aqueous conversion of [CoCl3(H2O)3]⁻ (distorted octahedral, quartet) to [CoCl3(H2O)]⁻ (tetrahedral, quartet), atom balance closed with H2O(liq) / LC-ωPBE-D3(BJ)/SMD//B3LYP-D4 with no outer waters (remark: not checked against measurements) / ΔG°(25 °C) -38.7 kJ mol⁻¹
β-Si3N4, hydrogen in an interstitial position (H_i), spin-polarized, total moment 1 μB at charge state 0 and 0 μB at charge state -1, not the lowest-energy structure but a metastable one at charge state -1 / HISS (remark: one charge is never the lowest (negative U); such values missed their lab check) / ΔE_rel at q = 0, initial geometry q = -1 2.38 eV / ΔE_rel at q = -1, initial geometry q = 0 1.61 eV
second transition state in the aqueous cleavage of the Si-N bond of Si(NH2)2F-NHSiH3 (a cluster model of silicon nitride) by acid hydrolysis with H3O⁺, 1 further explicit water, etchant at 1 mol/L, associative path; at this point: 2 H transfers / ωB97M-V/SMD//B3LYP-D4 / Wiberg bond index of the Si–N bond to the leaving group 0.82 / IAO partial charge of the central Si 1.81 e / intrinsic atomic orbital (IAO) charge of the departing nitrogen -1.17 e
Ge(100)-(2×1), with one H on each dimer atom, etch step (*Ge)2(*GeH)GeH + HF(g) → (*Ge)(*GeH)GeHF + *GeH (HF breaking the Ge-Ge back bond), 1.28 nm² cell / HSE06-D3(BJ)//r2SCAN+rVV10 (remark: r2SCAN+rVV10 missed its lab check on barriers) / E_act (adsorbed reactants → TS) 1.85 eV / E(TS) − E(separated reactants) 1.65 eV / energy barrier for the reverse reaction 1.12 eV
the gas-phase dissociative ionization e⁻ + Hdmae → CH2NMe2⁺ + CH2OH + 2 e⁻, parent molecule: 2-dimethylaminoethanol / PBE0-D3(BJ)//ωB97X-D3(BJ) / thermochemical threshold Eth(0 K) 8.84 eV
isolated system of one neutral bromine atom and one neutral hafnium atom, lowest state found, impact parameter b = 0, vs. Ecm / scalar-relativistic r2SCAN (remark: not checked against measurements; lacks spin-orbit coupling, which matters here) / distance of closest approach at 1 eV 1.851 Å / distance of closest approach at 3 eV 1.788 Å / distance of closest approach at 10 eV 1.644 Å / distance of closest approach at 30 eV 1.438 Å / distance of closest approach at 100 eV 1.161 Å
the gas-phase ion-pair formation e⁻ + MoMeCl5 → MoCl5⁻ + CH3⁺ + e⁻ / ωB97M-V//ωB97X-D3(BJ) (remark: not checked against measurements; far from the other functionals) / thermochemical threshold Eth(0 K) 5.66 eV
dissociation of adsorbed ScI3 into adsorbed ScI2 and I on the Al/Sc-terminated Al3Sc(111) surface / harmonic transition-state theory on r2SCAN+rVV10//rev-vdW-DF2 (remark: the same calculation in rev-vdW-DF2 missed its lab check on barriers) / log₁₀ of the forward rate constant kf (s⁻¹) at 200 °C 4.4 / log₁₀ of the forward rate constant kf (s⁻¹) at 300 °C 5.8 / log₁₀ of the forward rate constant kf (s⁻¹) at 400 °C 6.8 / log10 of the backward rate constant in site⁻¹ s⁻¹ at 300 °C and unit coverages 11.2 / log10 of the reactive sticking coefficient at 300 °C 0.0
4H-SiC, carbon-site selenium (Se_C), 4H structure, h site of the C sublattice, 1 × 10^20 charge-neutral defects per cm³ / PBEsol (partly with r2SCAN force constants) + T-matrix and Boltzmann transport (remark: the same calculation in r2SCAN missed its lab check; from a small supercell, whose images affect the defect strongly) / average phonon-defect scattering rate at 2 THz due to force-constant changes only 0.19 ns⁻¹ / average phonon-defect scattering rate at 3 THz due to force-constant changes only 1.1 ns⁻¹ / average phonon-defect scattering rate at 4 THz due to force-constant changes only 4.8 ns⁻¹ / average phonon-defect scattering rate at 6 THz due to force-constant changes only 87 ns⁻¹ / average phonon-defect scattering rate at 8 THz due to force-constant changes only 120 ns⁻¹ / average phonon-defect scattering rate at 12 THz due to force-constant changes only 92 ns⁻¹
reaction Ti(CH3CH(CH3)O)2(NH2)* → Ti(CH3CH(CH3)O)2(NH)* + H* on N/Ti-terminated TiN(100) / harmonic transition-state theory on RPBE//rev-vdW-DF2 / log₁₀ of the forward rate constant kf (s⁻¹) at 200 °C 4.7 / log₁₀ of the forward rate constant kf (s⁻¹) at 300 °C 6.2 / log₁₀ of the forward rate constant kf (s⁻¹) at 400 °C 7.2 / log10 of the backward rate constant in site⁻¹ s⁻¹ at 300 °C and unit coverages 8.2
Al replacing N in the TiN(001) / a-SiO2 / TiN(001) stack with 1.7 O atoms per nm² in excess, 2.0 Å off the electrode's outermost plane at interface 1, site: 5 Ti, 8.6×10¹³ per cm² / r2SCAN meta-GGA (remark: one site in one model; the defect moves or rebonds away from this site; only its sign was checked against measurements) / ΔSBH for electrons (positive = increase in effective work function) -0.32 eV
isolated system of one neutral iron atom and one neutral xenon atom, unrestricted formalism, lowest electronic state obtained / scalar-relativistic r2SCAN / expectation value of the total spin-squared operator S² at r = 2.2 Å 6.02 / expectation value of the total spin-squared operator S² at r = 2.4 Å 6.02 / expectation value of the total spin-squared operator S² at r = 2.6 Å 6.02 / expectation value of the total spin-squared operator S² at r = 2.8 Å 6.02 / expectation value of the total spin-squared operator S² at r = 3 Å 6.02 / expectation value of the total spin-squared operator S² at r = 3.25 Å 6.02